Computed values

Al<sub>3</sub>In<sub>3</sub>P<sub>5</sub>N in P3m1 | HSE06 | calculated bandgap: 0.44 eV
KRhSe2 in P-3m1 | HSEsol | calculated bandgap: 1.77 eV
SnCa<sub>8</sub>GeP<sub>2</sub> in I4/mmm | HSEsol | calculated bandgap: 0.00 eV
Al<sub>6</sub>PAs<sub>5</sub> in P-4m2, under 4 GPa | r2SCAN | calculated bandgap: 1.64 eV